First-principles data

According to ωB97X-D3(BJ), the product complex of the gas-phase protolysis Rh(CH2CHCHCH2)Cp + HCl → Rh(CH2CHCHCH2)Cl + CpH (spin singlet) has an entropy change from the isolated reactants at 298 K and 1 bar of -154.5 J/(mol K) and a Hirshfeld fragment charge (first reactant) of 0.34 e.

At the ωB97X-D3(BJ) level, the reactant complex (RC) for the ligand-exchange reaction SiH3N(CH3)2 + SnCl4 → SiH2ClN(CH3)2 + SnHCl3 in the gas phase (spin singlet) shows an entropy change from the isolated reactants at 298 K and 1 bar of -182.9 J/(mol K), a r(N–Sn) for the extra bond linking the two reactants of 2.34 Å, a Mayer bond order of the extra nitrogen–tin bond connecting the two reactant fragments of 0.44 and a Hirshfeld fragment charge (first reactant) of 0.20 e.

At the ωB97X-D3(BJ) level, the reactant complex (RC) for the ligand-exchange reaction In(CH3)F2 + Al(CH3)3 → In(CH3)2F + Al(CH3)2F in the gas phase (spin singlet) shows an entropy change from the isolated reactants at 298 K and 1 bar of -181.1 J/(mol K), a r(In–Al) for the extra bond linking the two reactants of 2.65 Å, a Mayer bond order of the extra indium–aluminum bond connecting the two reactant fragments of 0.21, a r(C–Al) for the extra bond linking the two reactants of 2.22 Å, a Mayer bond order of the extra carbon–aluminum bond connecting the two reactant fragments of 0.54 and a Hirshfeld fragment charge (first reactant) of -0.08 e.

According to ωB97X-D3(BJ), the initial complex formed between Mo(CH2CHCHCH2)2 and NH3 in the gas phase before the oxidative-addition step that yields MoH(CH2CHCHCH2)2(NH2) (spin multiplicity 3) has an entropy change from the isolated reactants at 298 K and 1 bar of -137.2 J/(mol K), a Hirshfeld fragment charge (first reactant) of -0.24 e and a sum of atomic spin populations over the first reactant of 1.95.

At the ωB97X-D3(BJ) level, the pre-reaction complex of the gas-phase insertion TaBr5 + GeH2 → Ta(GeH2Br)Br4 (spin singlet) shows an entropy change from the isolated reactants at 298 K and 1 bar of -152.7 J/(mol K), a r(Ta–H) for the extra bond linking the two reactants of 1.93 Å, a Mayer bond order of the extra tantalum–hydrogen bond connecting the two reactant fragments of 0.43 and a Hirshfeld fragment charge (first reactant) of 0.01 e.